Calculated properties

| crystal | case | functional | remark | result |
|---|---|---|---|---|
| amorphous indium zinc oxide (2:1 In:Zn) with one O replaced by N | mean for 3 sites with 2 indium and 2 zinc next to the defect anion, Fermi level at the bottom of the conduction band, ½N$_2$ and ½O$_2$ as references | HSE06 | a learned potential made the glass; not checked against measurements, and a related check on crystals missed | formation energy in charge state -1 4.31 eV |
| interstitial F in amorphous InGaZnO4 (cooled at 270 K/ps) | at a site where it rests at charge -1 as a fluoride ion, with F bonded to Zn at 2.04 Å, In at 2.15 Å, Fermi level at the conduction band minimum, against ½F2 | HSE06 | a learned potential made the glass; not checked against measurements; one site in one model | formation energy in charge state -1 -3.54 eV |
| interstitial Cl in amorphous In-Ga-Zn oxide (In:Ga:Zn = 3:2:1) | at a site where it rests at charge -1 as a chloride ion, with Cl bonded to In at 2.59 Å, In at 2.86 Å, Fermi level at the conduction band minimum, against ½Cl2 | HISS | a learned potential made the glass; not checked against measurements; one site in one model; includes a lasting rearrangement of the glass | formation energy in charge state -1 -0.56 eV |
| O at an interstitial site in amorphous In-Zn oxide (In:Zn = 5:1 at. ratio) | at a site where it rests at charge 0 as a peroxide ion, with O bonded to In at 2.31 Å, In at 2.36 Å, In at 2.42 Å, and O bonded to Zn at 2.06 Å, In at 2.20 Å, In at 2.39 Å, Fermi level at the conduction band minimum, against ½O2 | HSE06 (relaxed in HSE06) | a learned potential made the glass; not checked against measurements, and a related check on crystals missed; one site in one model | formation energy in charge state 0 0.42 eV; formation energy in charge state -2 -0.28 eV |
| an O vacancy in amorphous In-Ga-Zn oxide (In:Ga:Zn = 2:1:2) | mean over sites, Fermi level at the conduction band minimum, against ½O2 | DD-PBE0 | a learned potential made the glass; not checked against measurements; some of its traps are shallow in r2SCAN, and may ionise in a larger cell | formation energy in charge state 0 3.51 eV |
| SiCl$_2$N(CH$_3$)$_2$ adsorbed on Si-terminated t-WSi$_2$(112) | - | optB88-vdW//rev-vdW-DF2 | the same calculation in rev-vdW-DF2 missed its lab check | E$_f$ vs. CH$_4$(g), NH$_3$(g), SiH$_4$(g), HCl(g) and H$_2$(g) -2.09 eV |
| tmm adsorbed on Ru(0001) precovered with 9.8 O per nm² | 1.02 nm² cell, tmm: trimethylenemethane | rev-vdW-DF2 | this method missed its lab check on clean surfaces | formation energy referenced to gas-phase CH$_4$ and H$_2$ 2.49 eV; change in adsorption energy relative to the clean surface (positive = weaker binding) 0.40 eV |
| cyclo-CH$_2$CH$_2$CH$_2$CH$_2$CH adsorption structure on Ti$_5$Si$_3$(0001) with Si/Ti surface termination | - | RPBE//rev-vdW-DF2 | the same calculation in rev-vdW-DF2 missed its lab check; its magnetic state may differ from rev-vdW-DF2's; the program warned about an electronic state | formation energy referenced to gas-phase CH$_4$ and H$_2$ 4.07 eV |
| O at an interstitial site in amorphous Ga-Zn oxide (Ga:Zn = 5:1 at. ratio) | site that forms a peroxide in charge state 0, with O–Ga bond lengths of 1.93 and 1.95 Å for one O and 2.02 and 2.04 Å for the other, E$_F$ at the CBM, referenced to ½O$_2$ | r²SCAN | a learned potential made the glass; not checked against measurements, and a related check on crystals missed; a single hole may be bound too weakly; one site in one model; includes a lasting rearrangement of the glass | formation energy in charge state -1 -0.62 eV |
| CHNH on (010)-oriented ScSi with a mixed Sc/Si terminating layer (crystal axes chosen so that c < a < b) | - | optB88-vdW//rev-vdW-DF2 | the same calculation in rev-vdW-DF2 missed its lab check | formation energy w.r.t. CH$_4$(g) + NH$_3$(g) + H$_2$(g) 0.93 eV |
| H adatom on Si-terminated NbSi$_2$(10-12) | - | r2SCAN+rVV10//rev-vdW-DF2 | the same calculation in rev-vdW-DF2 missed its lab check | H$_2$(g)-referenced formation energy -0.54 eV |
| self-trapped holes (a peroxide at charge +2) in amorphous In-Ga oxide (In:Ga = 2:1) | on atoms within a few Å of an O site at the top of the valence band, originally bonded to Ga at 1.82 Å, In at 2.11 Å, In at 2.25 Å, Fermi level at the conduction band minimum, against the perfect film | r²SCAN | a learned potential made the glass; not checked against measurements, and a related check on crystals missed; a single hole may be bound too weakly; one site in one model | formation energy in charge state +1 1.38 eV |